First-principles data

formula, space group, case, functional, remark, result
Ta₅NbC₃, P3m1, "substitutional W on the Ta site (W_Ta) (site 4 of 5), 1 in 20", r2SCAN+SOC, -, density of states within about 0.4 eV of the Fermi level 0.260 states/eV per atom
CrNi₅Cu₂, I4/mmm, "substitutional Fe on the Cr site (Fe_Cr), 1 in 4", r2SCAN+rVV10, -, density of states within about 0.4 eV of the Fermi level 0.871 states/eV per atom; spin polarisation near the Fermi level -15.06 %; net spin moment of the cell 20.41 μB; largest spin moment on one atom 3.224 μB
Ti₅NbC₂N₄, P3m1, -, TM, -, density of states within about 0.4 eV of the Fermi level 0.341 states/eV per atom
Mg₃Si₂, P4/mbm, "substitutional Ge on the Si site (Ge_Si), 1 in 16", HSE06, -, density of states within about 0.4 eV of the Fermi level 0.245 states/eV per atom
Ga₂Sn₂Bi, I4/mmm, "neutral Ga vacancy (V_Ga), 25-atom cell", LDA, "doubtful: the cells may differ in a second way, such as a distortion that only some of them made, so their differences needn't come from the stated change", density of states within about 0.4 eV of the Fermi level 0.464 states/eV per atom
Mg₄Pt₅Al, P4/mmm, "neutral Pt antisite on the Mg site (Pt_Mg) (site 1 of 2), 40-atom cell", BEEF-vdW, -, density of states within about 0.4 eV of the Fermi level 0.296 states/eV per atom
Ti₂Sn₃S₆Se₄, P1̄, "substitutional N on the S site (N_S) (next to 1 Ti), 1 in 12", r2SCAN+rVV10, -, density of states within about 0.4 eV of the Fermi level 0.257 states/eV per atom
BaAl₂Ge₂, Fmmm, -, WC, -, density of states within about 0.4 eV of the Fermi level 0.241 states/eV per atom
Sc4Ti4SiGe3, I4mm, -, WC, -, density of states within about 0.4 eV of the Fermi level 0.904 states/eV per atom
AgPdPb8, C222, -, PBEsol, -, density of states within about 0.4 eV of the Fermi level 0.454 states/eV per atom
La₂FeZnO₆, R3̄, "substitutional Sr on the La site (Sr_La), 1 in 8", r2SCAN+rVV10, "doubtful: the cells may differ in a second way, such as a distortion that only some of them made, so their differences needn't come from the stated change", density of states within about 0.4 eV of the Fermi level 0.139 states/eV per atom; spin polarisation near the Fermi level 2.46 %
BaZn₂Si₂, I4/mmm, -, r2SCAN-L, -, density of states within about 0.4 eV of the Fermi level 0.180 states/eV per atom
In₃Se₄, R3̄m, "substitutional Sb on the In site (Sb_In) (6-fold site), 1 in 12", HSE06, -, density of states within about 0.4 eV of the Fermi level 0.230 states/eV per atom
Pd3MnS4, P42/m, -, PBEsol, -, density of states within about 0.4 eV of the Fermi level 0.446 states/eV per atom; spin polarisation near the Fermi level -41.31 %; largest spin moment on one atom 3.511 μB
CrMo₃Fe₁₆Rh₄, P4̄3m, -, PBEsol, doubtful, density of states within about 0.4 eV of the Fermi level 0.989 states/eV per atom; spin polarisation near the Fermi level 11.20 %; largest spin moment on one atom 2.226 μB; energy of mixing from CrFe4Rh and MoFe4Rh in the F-43m structure 1.116 meV/atom
Cu₄In, C2/c, "substitutional Mg on the In site (Mg_In), 1 in 6", r2SCAN, -, density of states within about 0.4 eV of the Fermi level 0.283 states/eV per atom
La2PdSi3, P6/mmm, "Pb substituting for Si, 1 in 12", optB88-vdW, -, density of states within about 0.4 eV of the Fermi level 0.434 states/eV per atom
HfV₂B₆, P3̄1m, "substitutional Al on the B site (Al_B), 1 in 18", PBEsol, -, density of states within about 0.4 eV of the Fermi level 0.413 states/eV per atom
RuO₂ (ruthenium dioxide), Pa3̄, "substitutional Se on the Ru site (Se_Ru), 25% Se", mBEEF, -, density of states within about 0.4 eV of the Fermi level 0.551 states/eV per atom
TiRuRhZn, P4mm, "neutral Ti vacancy (V_Ti), 32-atom cell", HSE06, -, density of states within about 0.4 eV of the Fermi level 0.408 states/eV per atom
AgCu₇, Fmmm, -, vdW-DF2, -, density of states within about 0.4 eV of the Fermi level 0.311 states/eV per atom
Ti₄TaNbP₂, Amm2, -, r2SCAN, -, density of states within about 0.4 eV of the Fermi level 0.657 states/eV per atom; shear modulus (Hill average) 93.82 GPa; Young's modulus (Hill average) 239.2 GPa; energy of mixing from Ti2TaP and Ti2NbP in the Cmcm structure 0.164 meV/atom; Poisson's ratio (Hill average) 0.275; longitudinal speed of sound in a polycrystal 6.541 km/s
Au₆Si, P4/mmm, -, HISS, -, density of states within about 0.4 eV of the Fermi level 0.258 states/eV per atom
TaCu2Al, P4mm, -, PBEsol, -, density of states within about 0.4 eV of the Fermi level 0.383 states/eV per atom